Calculated properties

Crystal & Space group & Case & Method & Remark & Result \\
\hline
tetragonal FeBr4 & I-42m, No. 121 & - & rVV10 & - & stiffness matrix element C13 13.87 GPa; stiffness matrix element C33 22.00 GPa; stiffness matrix element C44 5.07 GPa; highest spin magnetic moment among all atomic sites 3.202 μB; Poisson's ratio from the Hill-averaged bulk and shear moduli 0.387 \\
rhombohedral HgK2Cs2Sb2 & R-3m, No. 166 & - & DFT (PBEsol) & - & stiffness matrix element C13 7.03 GPa; stiffness matrix element C33 30.70 GPa; stiffness matrix element C44 1.91 GPa; Poisson's ratio from the Hill-averaged bulk and shear moduli 0.340; longitudinal sound velocity vl (polycrystalline) 2.135 km s⁻¹; isotropic aggregate VS 1.052 km s⁻¹ \\
BaNbP2 & R-3m & - & DFT (PBEsol) & - & stiffness matrix element C13 67.25 GPa; stiffness matrix element C33 178.0 GPa; stiffness matrix element C44 80.55 GPa; Poisson's ratio from the Hill-averaged bulk and shear moduli 0.253; longitudinal sound velocity vl (polycrystalline) 5.342 km s⁻¹; isotropic aggregate VS 3.072 km s⁻¹ \\
tetragonal Ga2Ru & P4/mmm, No. 123 & - & DFT (PBEsol) & - & stiffness matrix element C13 123.9 GPa; stiffness matrix element C33 225.0 GPa; stiffness matrix element C44 36.89 GPa; Poisson's ratio from the Hill-averaged bulk and shear moduli 0.340; longitudinal sound velocity vl (polycrystalline) 4.778 km s⁻¹; isotropic aggregate VS 2.353 km s⁻¹ \\
rhombohedral In2MgSiO6 & R-3, No. 148 & lattice parameters set to MgY2SiO6 values & DFT (r2SCAN) & - & stiffness matrix element C13 57.08 GPa; stiffness matrix element C33 293.3 GPa; stiffness matrix element C44 80.37 GPa; Poisson's ratio from the Hill-averaged bulk and shear moduli 0.252; longitudinal sound velocity vl (polycrystalline) 6.762 km s⁻¹; isotropic aggregate VS 3.892 km s⁻¹ \\
tetragonal InTiSc2 & P4/mmm, No. 123 & lattice parameters set to Sc2ZrIn values & DFT (r2SCAN) & - & stiffness matrix element C13 52.71 GPa; stiffness matrix element C33 67.55 GPa; stiffness matrix element C44 68.70 GPa; Poisson's ratio from the Hill-averaged bulk and shear moduli 0.258; longitudinal sound velocity vl (polycrystalline) 4.762 km s⁻¹; isotropic aggregate VS 2.721 km s⁻¹ \\
hexagonal LuKTe2 & P6_3/mmc, No. 194 & - & DFT (r2SCAN) & - & stiffness matrix element C13 17.06 GPa; stiffness matrix element C33 53.94 GPa; stiffness matrix element C44 18.34 GPa; Poisson's ratio from the Hill-averaged bulk and shear moduli 0.241; longitudinal sound velocity vl (polycrystalline) 3.193 km s⁻¹; isotropic aggregate VS 1.864 km s⁻¹ \\
Zr4FeCu3 & P4/mmm & - & DFT (r2SCAN) & - & stiffness matrix element C13 99.33 GPa; stiffness matrix element C33 166.7 GPa; stiffness matrix element C44 35.67 GPa; highest spin magnetic moment among all atomic sites 1.841 μB; Poisson's ratio from the Hill-averaged bulk and shear moduli 0.359; longitudinal sound velocity vl (polycrystalline) 4.845 km s⁻¹ \\
tetragonal HfCr3CN3 & P4/mmm, No. 123 & - & hybrid DFT (HSE06) & - & stiffness matrix element C13 92.66 GPa; stiffness matrix element C33 546.8 GPa; stiffness matrix element C44 176.8 GPa; highest spin magnetic moment among all atomic sites 2.686 μB; Poisson's ratio from the Hill-averaged bulk and shear moduli 0.188; longitudinal sound velocity vl (polycrystalline) 8.047 km s⁻¹ \\
tetragonal Y2Mg & I4/mmm, No. 139 & lattice parameters set to MgLa2 values & hybrid DFT (HSE06) & - & stiffness matrix element C13 16.54 GPa; stiffness matrix element C33 44.86 GPa; stiffness matrix element C44 36.83 GPa; Poisson's ratio from the Hill-averaged bulk and shear moduli 0.133; longitudinal sound velocity vl (polycrystalline) 4.210 km s⁻¹; isotropic aggregate VS 2.740 km s⁻¹ \\
tetragonal AlIrCoTi & P4_222, No. 93 & - & DFT (r2SCAN) & - & stiffness matrix element C13 150.9 GPa; stiffness matrix element C33 299.1 GPa; stiffness matrix element C44 126.4 GPa; highest spin magnetic moment among all atomic sites 1.336 μB; Poisson's ratio from the Hill-averaged bulk and shear moduli 0.283; longitudinal sound velocity vl (polycrystalline) 5.791 km s⁻¹ \\
tetragonal ZnPt4Cr & P4/mmm, No. 123 & - & DFT (PBEsol) & not the ground state & stiffness matrix element C13 192.6 GPa; stiffness matrix element C33 351.8 GPa; stiffness matrix element C44 108.2 GPa; highest spin magnetic moment among all atomic sites 0.354 μB; Poisson's ratio from the Hill-averaged bulk and shear moduli 0.318; longitudinal sound velocity vl (polycrystalline) 4.741 km s⁻¹ \\
rhombohedral Pt3Mo & R-3m, No. 166 & - & DFT (r2SCAN) & - & stiffness matrix element C13 166.4 GPa; stiffness matrix element C33 447.9 GPa; stiffness matrix element C44 69.66 GPa; Poisson's ratio from the Hill-averaged bulk and shear moduli 0.361; longitudinal sound velocity vl (polycrystalline) 4.534 km s⁻¹; isotropic aggregate VS 2.117 km s⁻¹ \\
Cs2GeI4 & I4/mmm & - & DFT (r2SCAN) & - & stiffness matrix element C13 5.60 GPa; stiffness matrix element C33 26.58 GPa; stiffness matrix element C44 2.71 GPa; Poisson's ratio from the Hill-averaged bulk and shear moduli 0.304 \\
rhombohedral Ag3Cs2FrSb2 & R-3m, No. 166 & - & DFT (PBEsol) & - & stiffness matrix element C13 12.97 GPa; stiffness matrix element C33 33.96 GPa; stiffness matrix element C44 9.00 GPa; Poisson's ratio from the Hill-averaged bulk and shear moduli 0.319; longitudinal sound velocity vl (polycrystalline) 2.146 km s⁻¹; isotropic aggregate VS 1.106 km s⁻¹ \\
SrY2Cl8 & P4/mmm & - & DFT (r2SCAN) & - & stiffness matrix element C13 14.27 GPa; stiffness matrix element C33 60.25 GPa; stiffness matrix element C44 8.23 GPa; Poisson's ratio from the Hill-averaged bulk and shear moduli 0.313; longitudinal sound velocity vl (polycrystalline) 4.486 km s⁻¹; isotropic aggregate VS 2.340 km s⁻¹ \\
tetragonal MnCo2Fe9 & P4/mmm, No. 123 & - & DFT (PBEsol) & - & stiffness matrix element C13 180.8 GPa; stiffness matrix element C33 311.3 GPa; stiffness matrix element C44 148.2 GPa; highest spin magnetic moment among all atomic sites 2.540 μB; Poisson's ratio from the Hill-averaged bulk and shear moduli 0.295; longitudinal sound velocity vl (polycrystalline) 6.508 km s⁻¹ \\
tetragonal AlGaPd2Co2Re2 & P-4m2, No. 115 & - & DFT (PBEsol) & - & stiffness matrix element C13 207.4 GPa; stiffness matrix element C33 343.1 GPa; stiffness matrix element C44 77.37 GPa; highest spin magnetic moment among all atomic sites 0.686 μB; Poisson's ratio from the Hill-averaged bulk and shear moduli 0.386; longitudinal sound velocity vl (polycrystalline) 4.950 km s⁻¹ \\
Pb4CdS2Se3 & R-3m & on the lattice of Pb4MgS2Se3 & hybrid DFT (HSE06) & - & stiffness matrix element C13 46.54 GPa; stiffness matrix element C33 89.03 GPa; stiffness matrix element C44 32.27 GPa; Poisson's ratio from the Hill-averaged bulk and shear moduli 0.315; longitudinal sound velocity vl (polycrystalline) 3.494 km s⁻¹; isotropic aggregate VS 1.816 km s⁻¹ \\
hexagonal CuAgK2Te2 & P-6m2, No. 187 & - & DFT (PBEsol) & - & stiffness matrix element C13 11.25 GPa; stiffness matrix element C33 28.83 GPa; stiffness matrix element C44 12.49 GPa; Poisson's ratio from the Hill-averaged bulk and shear moduli 0.255; longitudinal sound velocity vl (polycrystalline) 3.357 km s⁻¹; isotropic aggregate VS 1.924 km s⁻¹ \\
rhombohedral RhRbS2 & R3m, No. 160 & - & BEEF-vdW & - & stiffness matrix element C13 31.80 GPa; stiffness matrix element C33 93.99 GPa; stiffness matrix element C44 26.83 GPa; Poisson's ratio from the Hill-averaged bulk and shear moduli 0.269; longitudinal sound velocity vl (polycrystalline) 4.650 km s⁻¹; isotropic aggregate VS 2.613 km s⁻¹ \\
1T-TaS2 & P-3m1, No. 164 & - & rev-vdW-DF2 & - & stiffness matrix element C13 13.05 GPa; stiffness matrix element C33 52.63 GPa; stiffness matrix element C44 18.34 GPa; Poisson's ratio from the Hill-averaged bulk and shear moduli 0.202 \\
trigonal Ni2Fe7 & P-3m1, No. 164 & - & rVV10 & - & stiffness matrix element C13 94.14 GPa; stiffness matrix element C33 329.7 GPa; stiffness matrix element C44 60.66 GPa; highest spin magnetic moment among all atomic sites 2.701 μB; MAE per atom (> 0 for easy axis) -0.015 meV/atom; E_MCA/V (easy axis positive) -0.211 MJ/m³ \\
trigonal Al2Ca2Te5 & P-3m1, No. 164 & - & rev-vdW-DF2 & - & stiffness matrix element C13 14.42 GPa; stiffness matrix element C33 43.11 GPa; stiffness matrix element C44 11.05 GPa; Poisson's ratio from the Hill-averaged bulk and shear moduli 0.284 \\